Compound & Symmetry & System & Functional & Remark & Result \\
\hline
monoclinic strontium tantalum niobium oxide (Sr2TaNbO7) & No. 8 & (001) plane strained biaxially by -3% & SevenNet-l3i5 (machine-learned potential) & - & strain energy 8.692 meV/atom; mean in-plane stress σ_∥ (positive = tensile) -2.627 GPa \\
rhombohedral Rh4Sb3AsSe4 & No. 146 & - & DFT-PBEsol & - & m_e* 0.33 m_0 \\
monoclinic Cd2SnSeS3 & No. 8 & - & DFT (r2SCAN) & - & highest Gamma-point phonon wavenumber of the calculated cell 343.1 cm-1; mixing enthalpy with respect to I-42m Cd2SnSe4 and I-42m Cd2SnS4 1.368 meV/atom \\
hexagonal hafnium palladium silicide (HfPd2Si) & No. 194 & - & DFT-PBEsol & without LO-TO splitting & highest-frequency Γ mode without LO–TO splitting 309 cm-1 \\